Computed values

1. amorphous SiO2 with 4.1 OH per nm², MoO2Cl2 adsorbed on a full inhibitor layer of phenol (bound by phenol + OH* → C6H5O* + H2O; 4.1 per nm²), less one molecule per cell,, 1.45 nm² cell: transition-state theory on ωB97M-V//r2SCAN+rVV10 (remark: not checked against measurements; one patch of a glass that a learned potential made; the slab has a lower form; with estimated vibrations) log10 k_des (k_des in s⁻¹) for desorption of the intact molecule at 250 °C 12.0, log10 k_des (k_des in s⁻¹) for desorption of the intact molecule at 400 °C 13.0
2. bare W(110), reaction HfCl4 → HfCl3* + Cl* at a full inhibitor layer of (tert-butyl)(dimethylamino)dimethylsilane (bound by SiMe2(tBu)(NMe2) → SiC8H20N* + ½ H2; 2.0 per nm²), less one molecule per cell,, 1.48 nm² cell, gas at 10 Pa: transition-state theory on rev-vdW-DF2//r2SCAN+rVV10 (remark: not checked against measurements; with estimated vibrations) activation energy for reaction out of the adsorbed state from the Arrhenius equation at 250 °C 0.50 eV, base-10 logarithm of the unimolecular rate constant from the adsorbed state in s⁻¹ at 250 °C 8.3, log10 of the reverse rate constant in s⁻¹ at 250 °C 11.9, log10(r_fwd / s⁻¹) per site at 250 °C, reverse reaction neglected 4.1
3. bare TiN(100), H2 adsorbed on a full inhibitor layer of trimethoxy(phenyl)silane (bound by SiPh(OMe)3 → SiC8H11O2* + CH3O*; 1.1 per nm²), 1.78 nm² cell: optB88-vdW//r2SCAN+rVV10 (remark: r2SCAN+rVV10 missed its lab check on layers' densities and losses) E_ads of the molecule (negative = bound) -0.15 eV
4. a-HfO₂ with an OH site density of 6.7 sites/nm², reaction [CH3S]* + HfCl4 → Cl* + [CH3S]HfCl3 at a full inhibitor layer of methanethiol (bound by MeSH + OH* → CH3S* + H2O; 3.3 per nm²), cell footprint 1.19 nm²: ωB97M-V//r2SCAN+rVV10 (remark: not checked against measurements; from a constrained structure, not a true saddle; one patch of a glass that a learned potential made; the constraint may raise the top; the products lie above the transition state) ETS relative to the separated reactants -0.63 eV
5. clean Ru(0001), reaction Ru(tmm)(CO)3 → C7H5O3Ru* + H* (by C-H scission; Ru(tmm)(CO)3 = tricarbonyl(trimethylenemethane)ruthenium) at a full inhibitor layer of dichlorodimethylsilane (bound by SiMe2Cl2 → SiC2H5Cl2* + ½ H2; 2.5 per nm²), supercell area 1.57 nm², p_gas = 10 Pa: transition-state theory on rev-vdW-DF2//r2SCAN+rVV10 (remark: not checked against measurements; a higher saddle may lie on the way; an unconfirmed saddle; may include the layer's own decomposition; other bonds change too; the true top may be higher; with estimated vibrations) base-10 logarithm of the per-site net rate in s⁻¹ at 150 °C, assuming no competing reactions 4.2, base-10 logarithm of the per-site net rate in s⁻¹ at 250 °C, assuming no competing reactions 4.2, base-10 logarithm of the per-site net rate in s⁻¹ at 350 °C, assuming no competing reactions 4.1
6. bare Cu(111), reaction [C5H7O2]* + Ru(PhEt)(Et-chd) → [C5H7O2]Ru(PhEt)* + Et-chd (Ru(PhEt)(Et-chd) = (1-ethyl-1,4-cyclohexadiene)(ethylbenzene)ruthenium) at a full inhibitor layer of acetylacetone (enol) (bound by Hacac → C5H7O2* + ½ H2; 2.7 per nm²), 1.48 nm² cell: r2SCAN+rVV10 (remark: not checked against measurements; from a constrained structure, not a true saddle; the true top may be higher) ETS relative to the separated reactants 1.18 eV, activation barrier from the adsorbed state 1.88 eV